Q: What does r2SCAN molecular dynamics give for the recoil ejection of SiCl from the surface of Cl-covered α-cristobalite SiO2(101) (4.9 Cl atoms/nm²) (single trajectory, recoil energy 39.05 eV, whole SiCl group kicked along the outward surface normal, 3 Si–O bonds to the surface, group's Si atom 1.88 Å below the topmost atom, 1.63 nm² cell, 0 K)?
A: The SiCl height at 4.97 fs relative to its initial position is 0.53 angstrom, the SiCl height at 10.02 fs relative to its initial position is 1.04 angstrom, the SiCl height at 15.19 fs relative to its initial position is 1.51 angstrom, the SiCl height at 21.38 fs relative to its initial position is 2.04 angstrom, the SiCl height at 27.75 fs relative to its initial position is 2.56 angstrom and the SiCl height at 33.41 fs relative to its initial position is 3.00 angstrom.